First-principles data

The reaction Hf(MeCp)2Me(OMe) → C14H19HfO* + H* (by C-H scission; Hf(MeCp)2Me(OMe) = methoxo(methyl)bis(methylcyclopentadienyl)hafnium) at a full inhibitor layer of butanethiol (bound by BuSH → C4H9S* + ½ H2; 5.7 per nm²), less one molecule per cell, on bare Ru(0001) slab (1.57 nm² periodic slab, gas held at 10 Pa) was studied in transition-state theory on rev-vdW-DF2//r2SCAN+rVV10 (remark: not checked against measurements; an unconfirmed saddle; assumes that the H is carried off; with estimated vibrations), where its log10 of the net rate per site in s⁻¹, ignoring competing reactions (150 °C) equals -21.1, its log10 of the net rate per site in s⁻¹, ignoring competing reactions (250 °C) equals -17.9 and its log10 of the net rate per site in s⁻¹, ignoring competing reactions (350 °C) equals -15.7.
Within r2SCAN-D4/SMD//B3LYP-D4, Si-C bond breaking by OH⁻ in the water-solvated Si(OH)₃-CH₃ cluster model of a low-permittivity organosilicate (associative pathway, 3 additional explicit waters, etchant concentration 1 mol/L) (remark: this method missed its lab check; the change with temperature is unreliable) is found to have a log10 of the Eyring rate per bond in s⁻¹ (80 °C, 1 mol/L of etchant) of -6.9.
O at an interstitial site (Oᵢ) in cubic boron arsenide (electrically neutral) was studied in HSE (remark: from a small supercell, whose images affect the defect strongly; rough, as an atom is too loosely held to be harmonic), where its stretching force constant between O and B (the nearest B) equals 29.6 eV/Å², its stretching force constant between O and As (the nearest As) equals 27.1 eV/Å², its stretching force constant between O and As (the 2nd nearest As) equals 4.6 eV/Å² and its stretching force constant between O and B (the 2nd to 3rd nearest B) equals 2.6 eV/Å².
Within r2SCAN+rVV10, the etch step (*Si)(*SiH)2SiF + HF(g) → (*Si)(*SiH)SiF2 + *SiH2 (HF breaking the Si-Si chain bond) on Si(110), with one H on each top Si atom (1.25 nm² cell) is found to have a change in the cell's outward dipole (at the transition state, from the surface before the step) of -0.11 e Å, a Hirshfeld charge of the reacting F atom (at the transition state) of -0.17 e, a Hirshfeld charge of the reacting H atom (at the transition state) of 0.03 e and a change in the cell's outward dipole (with the products adsorbed, from the surface before the step) of -0.05 e Å.
Within PBE0-D3(BJ)//ωB97X-D3(BJ), the gas-phase dissociative ionization e⁻ + GeMe2(SiH3) → GeMe2 + SiH3⁺ + 2 e⁻ (remark: not checked against measurements; a structure keeps a stray imaginary mode) is found to have a thermochemical threshold energy at 0 K of 10.23 eV.
an Mo atom occupying an W site in amorphous W₂N (mean of the per-site values) was studied in r²SCAN (remark: not checked against measurements; a learned potential made the glass; sites were chosen for an easy hop of the host's atom), where its binding energy to a neighbouring W vacancy (positive if they attract) equals 0.03 eV, its barrier to hop into a neighbouring W vacancy equals 1.46 eV and its activation energy of the vacancy hop relative to W's own (barrier difference less binding) equals -0.25 eV.
The etch step *HfF5 + *O + HF(g) + H2O(g) → *HfF5-F + *O-H + H2O(g) (HF splitting its H-F bond over HfF5 and O, with H2O as the proton's relay) on amorphous HfO2 with 6.7 F per nm² (at a site where one Hf atom starts bonded to F at 1.89, F at 2.06, F at 2.09, F at 2.15, F at 2.16, O at 1.96 Å, 1.19 nm² cell) was studied in ωB97M-V//r2SCAN+rVV10 (remark: not checked against measurements; a barrierless path may exist; a higher saddle may lie on the way; a lower path may exist; one patch of a glass that a learned potential made; one site of one small amorphous model; the saddle may be that of another motion; the surface is metastable, as it has a lower form), where its activation barrier (from the adsorbed state) equals 0.80 eV, its transition-state energy (relative to the separated reactants) equals -1.10 eV and its reverse barrier (from the adsorbed products) equals 0.38 eV.
Within ωB97M-V//r2SCAN+rVV10, the reaction Co(PEt3)2* + 2 Cl* → Co vacancy + CoCl2(PEt3)2(g) at a top Co atom (originally bonded to 5 Cl) on CoCl2(10-14) (1.49 nm² cell) (remark: not checked against measurements; another spin state is close in energy; crowded by its periodic images) is found to have a desorption energy of the etch product of 2.39 eV.
Mn substituting for Ti at the coherent interface of C54 TiSi2(001) with O-terminated α-quartz SiO2(0001) (substituting on the most compressed Ti site, one solute atom per 0.59 nm², matched at 1:1 surface cells, rotated by 0.1°, SiO2 strained by -2.9% and -3.4%, with a the shortest axis and c the longest) was studied in r²SCAN (remark: not checked against measurements; an idealized interface, with no sites tried inside the SiO2), where its segregation energy from a substitutional site in bulk TiSi2 (negative if bound) equals 0.03 eV.
a free pair of neutral sodium and aluminum atoms (lowest of the calculated electronic states) was studied in scalar-relativistic r2SCAN, where its highest occupied orbital energy (1.4 Å apart) equals -3.75 eV, its highest occupied orbital energy (1.5 Å apart) equals -3.67 eV, its highest occupied orbital energy (1.6 Å apart) equals -3.59 eV, its highest occupied orbital energy (1.8 Å apart) equals -3.40 eV, its highest occupied orbital energy (2 Å apart) equals -3.52 eV and its highest occupied orbital energy (2.2 Å apart) equals -3.33 eV.
the decomposition of chemisorbed or physisorbed COOH to surface-bound CO₂ and H on Al/Rh-terminated RhAl(110) was studied in harmonic transition-state theory on optB88-vdW//rev-vdW-DF2 (remark: the same calculation in rev-vdW-DF2 missed its lab check on barriers), where its log10 of the forward rate constant in s⁻¹ (200 °C) equals 3.5, its log10 of the forward rate constant in s⁻¹ (300 °C) equals 5.2, its log10 of the forward rate constant in s⁻¹ (400 °C) equals 6.4 and its log10 of the backward rate constant in s⁻¹ (300 °C, per site at unit coverages) equals 3.0.
Within r²SCAN, an O atom (bonded to 1 In, 1 Ga and 1 Zn; 2.93 Å from the defect) at an O vacancy (charge 0; the missing O was bonded to 2 Ga and 1 Zn; nearest metals Ga at 1.6 Å, Ga at 1.6 Å, Zn at 2.0 Å, Zn at 3.8 Å and In at 3.8 Å) in InGaZnO₄ in the amorphous phase (remark: not checked against measurements; a learned potential made the glass; with the core hole its sign may differ) is found to have an initial-state O 1s binding-energy shift (relative to its element's mean in the defect-free film) of -0.17 eV and an initial-state O 1s binding-energy shift (relative to the same atom without the defect) of 0.01 eV.
CH₃NH₂ adsorbed on the TiSi₂ (131) facet terminated by silicon and titanium (C54 structure, a axis shortest, c axis longest) was studied in detailed balance with unit sticking on r2SCAN+rVV10//rev-vdW-DF2 (remark: the same calculation in rev-vdW-DF2 missed its lab check on binding energies), where its log10 of the desorption rate constant in s⁻¹ (200 °C) equals -1.4, its log10 of the desorption rate constant in s⁻¹ (300 °C) equals 1.6 and its log10 of the desorption rate constant in s⁻¹ (400 °C) equals 3.7.
In experiments on Pd2Si (P-62m), the work function is 5.1 eV. Within r2SCAN+rVV10//rev-vdW-DF2, a (10-11) slab of Pd₂Si (palladium silicide) [P-62m, No. 189] (outer planes as cut: Pd/Pd/Si/PdSi at depths of 0.0/0.5/0.7/1.2 Å) (remark: not checked against measurements) is found to have a work function of 4.67 eV.
The band of the antisymmetric deformation of CH3 bonded to Si (4 modes per cell) at the reacting site after the step N-H* + SiMe3Cl → N-SiMe2Cl* + CH4 on β-Si₃N₄(0001) with NH₂ and NH coverages of 6.0 and 6.0 nm⁻² (slab model with a cell area of 1.5 nm²) was studied in rev-vdW-DF2 (remark: such values missed their lab check in r2SCAN+rVV10; the product may have lower forms), where its harmonic wavenumber (intensity-weighted mean) equals 1405 cm-1.
An ordered monolayer of the thiol C8H18S (R-SH → RS* + H*, R = octyl, H* on a surface anion) on bare wurtzite ZnO(10-10) (surface density 2.98 molecules per nm², 1 in each cell) was studied in BEEF-vdW on rev-vdW-DF2 geometries (remark: this kind of calculation missed its lab check; such changes were mostly too negative), where its change in work function on coating (the step in the vacuum level, with no band bending) equals -1.12 eV.